Calculated properties

r²SCAN+rVV10 predicts that O-deficient orthorhombic Pca2_1 ZrO2 with uncompensated vacancies on 1.56% of the O sites (epitaxial (001) film, +2% in-plane biaxial strain, Zr32O63 supercell, single domain, 1 = long axis, 3 = direction of P with fluorite as reference) (remark: not checked against measurements) has an effective thin-film piezoelectric coefficient d33,f (substrate-clamped, along the surface normal) of -7.63 pm/V. DFT-r2SCAN gives orthorhombic Pca2₁ Hf0.5Zr0.5O2 (film orientation (011), biaxial strain -2%, alloy model: one Hf16Zr16O64 SQS, domain state: single, tensor axes: 1 = long axis, 3 = P direction from the fluorite reference) (remark: not checked against measurements) an effective thin-film piezoelectric coefficient d33,f (substrate-clamped, along the surface normal) of -0.78 pm/V.